Computed values

## initially bare Al(111), then modified (added O: 7.3 per nm²), recoil ejection of O from the surface, kick along the outward normal to the O atom, which has 3 O-Al bonds to the surface and is outermost, 0.83 nm² cell at 0 K, one trajectory after a recoil of 10.56 eV
r2SCAN molecular dynamics results
O kinetic energy perpendicular to the surface at 4.87 fs: 9.20 eV
O kinetic energy perpendicular to the surface at 10.37 fs: 6.35 eV
O kinetic energy perpendicular to the surface at 15.98 fs: 4.12 eV
O kinetic energy perpendicular to the surface at 24.37 fs: 2.75 eV
O kinetic energy perpendicular to the surface at 34.43 fs: 1.96 eV
O kinetic energy perpendicular to the surface at 44.12 fs: 1.52 eV